First-principles data

Formula & Space group & Case & Functional & Remark & Result \\
\hline
Mn3PtAs & P-4m2 & - & HISS & - & theoretical band gap 0.00 eV \\
AgBS2 & C2/c & -1% (001) biaxial strain & r2SCAN+D3(BJ) & doubtful: it relaxed to a cell whose proportions differ from the given one's by over 8% & theoretical smallest direct gap 2.042 eV \\
Ag4BC & P4/mmm & - & r²SCAN & - & density of states within about 0.4 eV of the Fermi level 0.455 states/eV per atom \\
Sn2PbGeSe2Te2 & Pm & under biaxial strain of +1.6% in the (001) plane, other dimensions fixed & HSE & - & theoretical band gap 0.75 eV \\